compound  space group  case  theory  result
L12 Pt₃Al  -  same cell size and shape as MnPt₃  DFT-PBEsol  ⟨dNN⟩ 2.739 Å; average nearest-neighbor distance at the 12-coordinate Al site 2.739 Å
orthorhombic PdRb₂Te₂  Immm  under biaxial strain of +3% in the (001) plane, other dimensions fixed  DFT (LDA)  ⟨dNN⟩ 3.023 Å; shortest Pd nearest-neighbour distance 2.640 Å; maximum first-shell Pd–neighbour separation r_max 2.640 Å